Relaxed structures from a DFT study of these cases:
- an N vacancy with added H near the interface of Si3N4 on the polar faces of Al0.25Ga0.75N
- an N vacancy near the interface of Si3N4 on the polar faces of Al0.25Ga0.75N

They can include metastable forms and reference structures, such as a clean host or a free molecule. Learned potentials proposed many of the starting structures, and made any amorphous part.

A periodic cell (Al20Ga55H22N145Si50, charge +3, net moment 1 μB), relaxed in HSE06:
292
Lattice="11.4786 0 0 -0.4415 11.4701 0 -0.3003 -0.2072 23.7841" pbc="T T T"
H 7.296 10.302 0.03
N 10.195 1.201 0.475
N 0.037 6.633 0.539
N 9.173 4.409 0.683
N 6.99 1.982 0.815
N 3.831 2.715 0.834
N 0.749 3.523 0.839
N 6.087 5.028 0.769
N 10.561 9.68 0.838
N 4.304 11.077 0.772
N 8.305 7.372 0.934
N 5.246 8.044 0.929
N 2.123 8.901 0.853
N 1.635 0.417 0.974
N 3.097 5.808 0.99
N 7.47 10.417 1.017
Ga 8.745 2.498 1.234
Ga 10.139 7.858 1.335
Al 9.25 10.97 1.317
Ga 6.536 0.273 1.417
Ga 3.365 0.894 1.431
Al 0.402 1.68 1.352
Ga 5.684 3.193 1.393
Ga 10.951 4.873 1.392
Ga 7.832 5.572 1.443
Ga 1.784 7.054 1.372
Al 0.837 10.189 1.423
Ga 2.575 4.091 1.454
Al 4.765 6.27 1.455
Ga 3.9 9.331 1.495
Ga 6.988 8.63 1.556
N 9.226 10.938 3.245
N 0.354 1.759 3.276
N 8.791 2.517 3.258
N 10.963 4.849 3.315
N 10.098 7.842 3.312
N 0.857 10.076 3.339
N 6.526 0.204 3.376
N 3.494 0.955 3.385
N 5.659 3.324 3.362
N 2.572 4.052 3.409
N 7.826 5.55 3.382
N 4.828 6.331 3.386
N 1.728 7.116 3.382
N 3.896 9.323 3.429
N 6.951 8.613 3.476
Ga 1.686 0.45 3.895
Ga 10.097 1.246 3.93
Ga 6.996 2.015 3.908
Ga 9.204 4.284 3.937
Al 3.039 5.829 3.898
Ga 10.545 9.651 3.921
Ga 3.901 2.755 3.975
Ga 0.802 3.521 3.952
Al 6.085 5.055 3.967
Ga -0.033 6.608 3.984
Ga 8.331 7.341 3.976
Al 5.21 8.08 4.009
Al 2.137 8.856 3.991
Ga 7.453 10.442 3.958
Ga 4.343 11.145 4.025
N 2.997 5.844 5.847
N 1.693 0.463 5.888
N 10.097 1.229 5.897
N 6.987 1.96 5.9
N 3.892 2.751 5.929
N 0.773 3.546 5.921
N 9.251 4.299 5.911
N 6.104 5.043 5.87
N 5.189 8.131 5.906
N 2.162 8.855 5.905
N 10.534 9.653 5.896
N 7.421 10.46 5.932
N -0.034 6.561 5.959
N 8.333 7.361 5.957
N 4.367 11.132 5.989
Al 6.541 0.221 6.514
Ga 3.45 0.966 6.542
Ga 0.387 1.739 6.535
Ga 8.758 2.493 6.492
Ga 5.663 3.251 6.511
Ga 2.568 4.051 6.497
Al 10.985 4.797 6.509
Ga 7.868 5.538 6.457
Ga 4.765 6.319 6.495
Al 1.727 7.096 6.473
Ga 10.13 7.879 6.501
Ga 6.96 8.662 6.463
Al 3.888 9.373 6.51
Ga 0.836 10.155 6.526
Ga 9.211 10.925 6.524
N 6.536 0.218 8.436
N 10.992 4.791 8.424
N 1.724 7.098 8.382
N 3.92 9.332 8.414
N 3.423 1.002 8.52
N 0.417 1.701 8.523
N 8.754 2.506 8.453
N 5.631 3.286 8.487
N 2.611 4.01 8.475
N 7.826 5.555 8.458
N 4.824 6.318 8.475
N 10.098 7.913 8.529
N 6.944 8.632 8.481
N 0.841 10.192 8.522
N 9.209 10.922 8.495
Ga 8.303 7.359 8.785
Ga 9.21 4.298 8.997
Al 6.085 5.029 9.022
Ga -0.024 6.588 8.992
Al 5.202 8.087 9.006
Ga 4.306 11.141 9.043
Al 1.721 0.46 9.146
Ga 10.092 1.246 9.084
Ga 6.976 2.004 9.069
Al 3.894 2.757 9.079
Ga 0.854 3.507 9.106
Ga 3.019 5.808 9.067
Ga 2.151 8.863 9.086
Ga 7.43 10.435 9.059
Ga 10.561 9.729 9.163
N 9.199 4.327 10.939
N 6.109 5.002 10.932
N -0.016 6.633 10.947
N 5.203 8.083 10.91
N 10.07 1.302 11.037
N 3.895 2.769 10.99
N 2.964 5.838 11.027
N 7.445 10.418 11.041
N 4.266 11.049 10.996
N 1.69 0.459 11.081
N 7.04 1.989 11.055
N 0.82 3.498 11.119
N 2.169 8.806 11.072
N 10.552 9.787 11.231
Ga 10.984 4.843 11.512
Ga 6.446 0.198 11.591
Al 0.356 1.71 11.639
Al 8.789 2.565 11.562
Ga 5.644 3.197 11.637
Ga 7.799 5.435 11.614
Ga 4.762 6.267 11.561
Ga 10.29 7.962 11.576
Ga 6.84 8.732 11.604
Al 3.904 9.283 11.591
Ga 3.477 0.975 11.694
Al 1.704 7.07 11.67
Ga 2.603 4.052 11.782
Ga 9.122 11.074 11.777
Ga 0.998 10.158 11.873
H 0.222 1.49 13.212
H 3.72 1.12 13.279
N 6.099 0.016 13.42
N 8.951 2.968 13.362
N 10.827 5.215 13.442
N 8.179 5.808 13.426
N 5.037 6.083 13.444
N 6.978 8.239 13.401
N 1.413 7.161 13.542
N 10.025 7.853 13.517
N 4.065 8.69 13.54
N 5.561 3.134 13.715
N 2.94 4.294 13.651
N 9.022 0.018 13.796
N 1.562 9.823 13.807
H 6.53 3.371 13.949
H 0.007 4.527 13.882
Si 9.205 4.56 13.93
H 10.222 8.79 13.886
H 4.286 9.618 13.938
Si 8.344 7.401 14.034
Si 5.458 7.595 14.048
Si 4.539 4.639 14.22
Si -0.113 6.756 14.176
H 0.451 2.642 14.303
Si 2.403 8.361 14.328
H 9.326 11.033 14.372
Si 5.583 1.346 14.456
Si 6.955 11.224 14.498
Si 8.837 1.752 14.564
N 0.544 3.41 14.977
N 7.258 1.414 15.128
Si 2.173 3.904 15.125
Si 0.917 10.613 15.117
N 1.52 0.812 15.37
N 10.681 10.625 15.504
N 9.213 4.33 15.585
N 10.105 1.839 15.742
N 3.372 2.744 15.689
N 5.702 7.664 15.738
N 8.474 7.878 15.689
N 4.653 0.469 15.76
N 6.593 10.188 15.772
N 4.696 4.839 15.938
N -0.387 6.782 15.872
Si 10.625 3.453 16.032
N 2.818 8.046 15.993
Si -0.105 0.795 16.131
Si 3.018 1.189 16.146
H 9.04 5.094 16.226
N 1.938 5.26 16.241
Si 7.032 8.612 16.307
N 1.29 10.014 16.736
Si 4.529 3.348 16.845
Si 9.804 7.578 16.774
Si 4.38 7.929 16.751
Si 5.268 10.876 16.788
H 6.423 2.075 16.941
Si 0.496 5.731 17.039
Si 3.433 5.4 17.056
Si -0.361 10.19 17.15
N 4.245 9.575 17.363
N 11.068 4.209 17.466
Si 2.514 9.163 17.461
N 5.678 2.361 17.576
H 6.813 6.044 17.691
N -0.156 0.305 17.836
N 2.575 1.369 17.779
N 10.293 8.912 17.78
N 9.396 6.417 17.935
N 4.055 6.707 17.943
N 6.831 0.126 18.027
N 3.481 4.009 18.046
N 7.084 8.774 18.004
H 2.046 0.623 18.203
N 0.597 6.752 18.438
H 8.701 2.149 18.627
Si 7.923 5.985 18.66
Si 7.36 10.372 18.739
Si 2.676 2.733 18.802
Si 10.059 3.884 18.921
Si 5.878 1.288 19.02
N 9.657 2.207 18.958
N 8.359 4.427 19.206
Si 10.565 6.51 19.238
N 2.106 8.847 19.179
Si 10.363 0.683 19.277
N 8.975 10.674 19.341
Si 10.099 9.299 19.494
Si 6.499 8.126 19.579
Si 4.275 6.278 19.679
N 4.973 -0.075 19.805
N 1.314 3.034 19.834
Si 1.601 7.268 19.795
N 3.848 2.279 19.946
N 10.939 4.976 19.929
N 5.421 4.904 20.021
N 2.562 5.864 20.118
N 7.495 6.86 20.099
N 4.89 7.928 20.113
N 6.406 2.483 20.227
N 9.884 7.773 20.162
N 6.639 9.754 20.171
N 2.135 0.324 20.349
Si 7.106 4.054 20.305
N -0.03 9.893 20.425
Si 1.716 10.068 20.425
Si 1.134 4.66 20.479
Si 4.899 3.365 20.615
Si 3.77 0.725 20.654
Si 4.778 9.739 20.657
Si 1.126 1.599 20.911
H -0.388 10.704 20.945
N 10.988 0.934 20.992
Si 8.687 7.372 21.328
H 0.143 8.222 21.344
N 0.688 7.362 21.392
N 3.134 9.891 21.516
Si 7.258 10.092 21.774
N 8.371 0.275 22.015
N 7.342 4.327 22.039
N 0.773 4.83 22.187
N 9.544 6.029 22.212
N 8.195 8.741 22.178
H 7.562 0.833 22.304
N 4.063 0.941 22.329
N 4.501 3.642 22.265
N 5.526 10.146 22.254
Si 9.806 1.253 22.377
N 1.663 2.294 22.399
N 10.104 3.033 22.383
H 5.45 6.14 22.395
Si -0.171 6.239 22.497
Si 8.954 4.404 22.692
Si 5.756 4.752 22.795
Si 4.048 10.828 22.806
Si 3.417 2.411 22.897
Si 0.364 3.348 22.898
H 1.891 8.685 23.617
H 10.214 9.453 23.599
H 7.948 7.33 23.709
H 4.983 7.89 23.693

A periodic cell (Al20Ga55H21N146Si50), relaxed in r2SCAN:
292
Lattice="11.4786 0 0 -0.4415 11.4701 0 -0.3003 -0.2072 23.7841" pbc="T T T"
H 7.29 10.312 0.018
N 10.194 1.196 0.477
N 0.038 6.628 0.543
N 9.172 4.406 0.681
N 6.989 1.976 0.785
N 3.829 2.711 0.836
N 0.746 3.52 0.839
N 6.089 5.023 0.771
N 2.122 8.893 0.844
N 10.559 9.677 0.823
N 4.304 11.073 0.775
N 1.633 0.411 0.948
N 8.302 7.366 0.919
N 5.242 8.037 0.91
N 3.098 5.802 0.952
N 7.469 10.417 1.006
Ga 8.74 2.495 1.241
Ga 10.137 7.853 1.334
Al 9.249 10.964 1.319
Ga 6.536 0.271 1.421
Ga 3.359 0.888 1.434
Al 0.403 1.676 1.352
Ga 5.686 3.184 1.398
Ga 10.948 4.87 1.404
Ga 7.834 5.568 1.448
Ga 1.785 7.043 1.377
Al 0.835 10.183 1.416
Ga 2.576 4.092 1.457
Al 4.762 6.264 1.453
Ga 6.985 8.627 1.542
Ga 3.901 9.325 1.494
N 9.227 10.929 3.24
N 0.356 1.751 3.268
N 8.789 2.511 3.253
N 10.961 4.843 3.319
N 10.098 7.836 3.295
N 0.855 10.07 3.328
N 6.528 0.198 3.37
N 3.49 0.948 3.381
N 5.661 3.314 3.358
N 2.573 4.049 3.406
N 7.824 5.542 3.372
N 4.822 6.322 3.376
N 1.728 7.105 3.376
N 3.897 9.313 3.421
N 6.946 8.605 3.451
Ga 1.682 0.442 3.915
Ga 10.097 1.238 3.94
Ga 6.998 2.005 3.93
Al 3.037 5.822 3.924
Ga 10.544 9.637 3.943
Ga 3.901 2.747 3.986
Ga 0.801 3.512 3.967
Ga 9.199 4.281 3.958
Al 6.087 5.049 3.977
Ga -0.041 6.608 4.004
Ga 8.33 7.337 3.98
Al 5.216 8.072 4.018
Al 2.136 8.849 3.994
Ga 7.452 10.424 3.973
Ga 4.343 11.138 4.032
N 2.99 5.836 5.85
N 1.693 0.458 5.887
N 10.098 1.223 5.891
N 6.99 1.946 5.903
N 3.895 2.743 5.929
N 0.771 3.536 5.924
N 9.249 4.295 5.911
N 6.108 5.034 5.863
N 8.33 7.35 5.917
N 5.195 8.121 5.901
N 2.167 8.843 5.892
N 10.532 9.631 5.903
N 7.418 10.438 5.928
N -0.045 6.561 5.962
N 4.369 11.123 5.984
Al 6.548 0.202 6.534
Ga 8.763 2.49 6.518
Ga 5.671 3.247 6.532
Ga 2.567 4.041 6.522
Al 10.982 4.796 6.526
Ga 7.872 5.557 6.511
Ga 4.769 6.308 6.512
Al 1.716 7.092 6.493
Ga 6.983 8.623 6.526
Al 3.892 9.36 6.521
Ga 0.84 10.14 6.54
Ga 9.208 10.915 6.536
Ga 3.453 0.957 6.563
Ga 0.383 1.728 6.565
Ga 10.082 7.86 6.579
N 6.545 0.202 8.439
N 10.997 4.787 8.422
N 7.822 5.543 8.449
N 1.72 7.095 8.383
N 3.919 9.325 8.409
N 3.431 0.994 8.527
N 0.418 1.687 8.539
N 8.764 2.492 8.462
N 5.635 3.267 8.49
N 2.61 3.993 8.483
N 4.819 6.299 8.468
N 6.945 8.6 8.48
N 0.868 10.192 8.501
N 9.208 10.917 8.478
N 10.051 7.893 8.555
Ga 9.207 4.3 9.021
Al 6.096 5.015 9.043
Ga -0.042 6.599 9.027
Al 5.201 8.075 9.017
Ga 10.087 1.22 9.141
Ga 6.988 1.985 9.097
Al 3.904 2.748 9.103
Ga 0.841 3.505 9.136
Ga 3.014 5.802 9.085
Ga 2.154 8.855 9.119
Ga 10.575 9.719 9.15
Ga 7.44 10.394 9.081
Ga 4.316 11.126 9.066
Al 1.73 0.45 9.179
Ga 8.255 7.322 9.198
N 9.201 4.349 10.944
N 6.132 4.993 10.936
N 5.174 8.061 10.895
N 3.923 2.769 11.002
N 2.97 5.815 11.027
N 0.021 6.644 10.953
N 7.461 10.345 11.04
N 4.285 11.042 11.009
N 1.736 0.486 11.112
N 10.061 1.273 11.082
N 7.055 1.964 11.069
N 0.811 3.494 11.134
N 2.192 8.802 11.089
N 10.678 9.879 11.093
Ga 10.978 4.877 11.535
Ga 7.866 5.712 11.472
Ga 6.949 8.545 11.52
Ga 6.498 0.137 11.594
Al 8.798 2.588 11.587
Ga 5.691 3.224 11.638
Ga 4.779 6.247 11.554
Ga 10.424 8.07 11.636
Al 3.933 9.267 11.615
Ga 3.519 0.981 11.71
Al 0.349 1.698 11.661
Al 1.735 7.062 11.714
Ga 2.601 4.039 11.783
Ga 9.158 10.93 11.826
Ga 1.004 10.151 11.9
N 9.332 8.544 13.119
H 0.234 1.516 13.241
H 3.849 1.163 13.306
N 6.099 -0.015 13.417
N 8.941 3.018 13.384
N 10.837 5.281 13.449
N 8.185 5.906 13.374
N 6.787 8.271 13.389
N 4.972 6.07 13.454
N 10.757 8.269 13.521
N 1.607 7.08 13.601
N 4.05 8.707 13.564
N 5.568 3.144 13.713
N 2.934 4.223 13.657
N 9.013 0.06 13.811
N 1.664 9.893 13.83
H 0.005 4.593 13.884
Si 9.181 4.657 13.9
Si 8.235 7.548 13.925
H 4.324 9.634 13.935
H 6.535 3.385 13.959
Si 5.385 7.586 14.051
Si 4.529 4.619 14.212
Si -0.015 6.876 14.162
H 0.411 2.679 14.278
Si 2.433 8.385 14.335
Si 5.55 1.328 14.408
H 9.312 11.026 14.355
Si 6.959 11.219 14.493
Si 8.811 1.775 14.557
N 0.522 3.414 14.991
N 7.225 1.419 15.123
Si 2.156 3.882 15.127
Si 0.886 10.621 15.097
N 1.508 0.827 15.377
N 10.657 10.679 15.521
N 9.191 4.399 15.568
N 3.362 2.732 15.718
N 8.465 7.871 15.65
N 4.642 0.453 15.765
N 10.062 1.872 15.773
N 5.673 7.659 15.754
N 6.592 10.187 15.781
N 4.705 4.824 15.941
N -0.354 6.77 15.881
Si 10.583 3.492 16.011
N 2.81 8.063 16.034
Si -0.124 0.836 16.129
Si 3.009 1.17 16.149
H 9.053 5.18 16.195
N 1.949 5.238 16.259
Si 7.032 8.594 16.279
Si 9.811 7.587 16.705
N 1.273 10.039 16.746
Si 4.534 3.337 16.845
Si 4.371 7.937 16.776
Si 5.263 10.868 16.774
H 6.409 2.053 16.912
Si 0.501 5.734 17.024
Si 3.447 5.389 17.055
Si -0.382 10.217 17.136
N 4.247 9.587 17.407
N 11.049 4.205 17.468
Si 2.5 9.183 17.451
N 5.694 2.357 17.58
H 6.8 6.046 17.68
N 2.589 1.348 17.8
N 10.289 8.921 17.765
N -0.165 0.331 17.854
N 9.388 6.447 17.912
N 6.856 0.121 18.027
N 4.062 6.692 17.959
N 7.084 8.761 17.995
N 3.495 4.002 18.062
H 2.019 0.618 18.2
H 8.736 2.134 18.497
N 0.603 6.74 18.45
Si 7.923 5.997 18.63
Si 7.371 10.356 18.726
Si 2.664 2.733 18.799
Si 10.047 3.88 18.911
Si 5.923 1.276 19.009
N 9.62 2.203 18.997
N 8.344 4.434 19.185
Si 10.554 6.51 19.208
N 2.103 8.849 19.187
Si 10.35 0.684 19.277
N 8.974 10.665 19.355
Si 10.107 9.291 19.474
Si 6.496 8.123 19.565
Si 4.268 6.276 19.681
N 4.979 -0.054 19.813
N 1.282 3.028 19.821
Si 1.598 7.27 19.8
N 10.913 4.978 19.93
N 3.791 2.311 20
N 5.419 4.906 20.027
N 2.558 5.862 20.136
N 7.496 6.861 20.09
N 4.89 7.923 20.126
N 6.393 2.483 20.228
N 9.895 7.768 20.157
N 6.635 9.752 20.164
Si 7.102 4.055 20.29
N 2.136 0.319 20.37
N -0.034 9.888 20.433
Si 1.712 10.064 20.431
Si 1.111 4.655 20.468
Si 4.888 3.371 20.617
Si 3.769 0.744 20.655
Si 4.778 9.738 20.652
Si 1.12 1.596 20.909
N 10.98 0.933 20.999
H -0.4 10.696 20.953
Si 8.692 7.373 21.314
N 0.698 7.375 21.423
H 0.152 8.235 21.376
N 3.135 9.878 21.526
Si 7.257 10.091 21.765
N 8.363 0.28 22.012
N 7.346 4.324 22.033
N 0.765 4.83 22.183
N 9.542 6.032 22.216
N 8.204 8.745 22.17
H 7.558 0.824 22.346
N 4.067 0.939 22.335
N 4.508 3.646 22.276
N 5.529 10.146 22.257
Si 9.802 1.254 22.372
N 1.661 2.296 22.397
N 10.103 3.035 22.38
H 5.47 6.142 22.401
Si -0.168 6.245 22.503
Si 8.954 4.406 22.688
Si 5.763 4.751 22.8
Si 4.048 10.824 22.808
Si 3.419 2.412 22.898
Si 0.365 3.35 22.899
H 1.894 8.666 23.606
H 10.205 9.447 23.583
H 7.947 7.314 23.691
H 4.972 7.886 23.673
